Calculated properties

compound	space group	system	functional	remark	result	experimental value
CsScO2	Pna21	gap: HSE06, wavelength: 589, thickness: 500	r²SCAN+rVV10 with independent particles and HSE06's gap	-	polarization anisotropy of the absorption onset 0.01 eV; optical absorption coefficient α at 589 nm 0.00 per μm; high-frequency dielectric constant ε_∞ in the independent-particle approximation 3.24; Abbe no. 38.0	-
PbSeO3	P21/m	-	HSE	-	ε_inf 3.99; frequency of the softest optical mode at the Brillouin-zone center 49 1/cm; top of the phonon spectrum at Γ with the LO–TO correction applied 850 1/cm	-
chernovite (YAsO4)	-	-	r²SCAN	-	ε_inf 3.34; frequency of the softest optical mode at the Brillouin-zone center 92 1/cm; top of the phonon spectrum at Γ with the LO–TO correction applied 936 1/cm	-
NaGaO2	Pna21	-	HSE	-	computed lowest direct bandgap 4.66 eV	-
RhAlO3	R3m	-	G0W0@r²SCAN	-	smallest direct energy gap from single-shot GW with r²SCAN orbitals and eigenvalues 3.60 eV; E_g,dir − E_g (G0W0 on r2SCAN) 0.05 eV	-
YbHg2	P6/mmm	-	GGA-PBEsol	-	room-temperature resistivity 22.5 μΩ cm	-
SnCaLi2Se4	I-42m	-	HSE	-	computed lowest direct bandgap 2.66 eV	-
Cd2Cl3	C2/m	-	r²SCAN+rVV10	without LO-TO splitting	highest phonon wavenumber at q = 0 (without LO–TO splitting) 252 1/cm	-
CaYSe4	P4mm	-	r²SCAN, from the Fermi surface	-	mean plasma frequency 4.82 eV	-
PdSrP	P-6m2	-	r²SCAN	-	current spin polarization P (majority minus minority) 0.0 %; minimum plasma energy ħω_p over all directions 0.63 eV; highest Drude plasma frequency along any direction 5.92 eV; resistivity × mean free path (ρλ) 16.7 10⁻¹⁶ Ω m²; ρ × λ (best axis) 11.2 10⁻¹⁶ Ω m²; ρλ figure of merit along the least favorable axis 689.7 10⁻¹⁶ Ω m²	-
Au2InGaS4	P2/m	temperature: 300	Boltzmann equation in PET-MAD, on a structure that the potential relaxed and DFT didn't	-	MLIP-BTE ⟨κ_lat⟩ at 300 K 4.79 W m⁻¹ K⁻¹; MLIP-BTE lattice thermal conductivity κ_L in the best-conducting direction at 300 K 8.42 W m⁻¹ K⁻¹; smallest principal value of the MLIP-based BTE lattice thermal conductivity tensor at 300 K 2.81 W m⁻¹ K⁻¹; lattice thermal conductivity anisotropy ratio κ_max/κ_min at 300 K (BTE, machine-learned potential) 3.00; mean phonon thermal conductivity κ_ph at 300 K for isotopically pure material (Boltzmann transport, machine-learned force field) 4.80 W m⁻¹ K⁻¹; MLIP-predicted mean relative line width of the phonon modes at 300 K from the Peierls-Boltzmann equation 3.0 %	-
GaAgSiSe4	I-4	-	r²SCAN	-	formation enthalpy -0.49 eV atom⁻¹	-
TlNa3F6	R3	-	HSE	-	computed VBM–CBM gap 5.49 eV	-
WK2O4	C2/m	-	r²SCAN	-	mass per unit volume 4.24 g/cm³; E_compound − E_competing phases -105 meV/atom; energy of cohesion 5.38 eV atom⁻¹	density = 4.208 g/cm³ (monoclinic)
GaCoPr2O6	R-3	temperature: 300	r²SCAN+U	-	r2SCAN+U Boltzmann-transport lattice thermal conductivity κ_l along the highest-κ direction at 300 K 3.76 W m⁻¹ K⁻¹; average κ_L at 300 K without isotope scattering (r2SCAN+U, phonon BTE) 3.15 W m⁻¹ K⁻¹; four-phonon contribution to the total scattering rate of heat-carrying phonons at 300 K (BTE, r2SCAN+U) 16 %; r2SCAN+U BTE phonon MFP at 50% thermal conductivity accumulation at 300 K 9.5 nm; lattice thermal conductivity along the a axis at 300 K from the Boltzmann transport equation with r2SCAN+U 2.84 W m⁻¹ K⁻¹; r2SCAN+U phonon thermal conductivity in the b direction at 300 K from the Boltzmann transport equation 2.84 W m⁻¹ K⁻¹	-
SrNiPbSn	Cmcm	-	GGA-PBE	-	formation enthalpy -0.39 eV atom⁻¹	-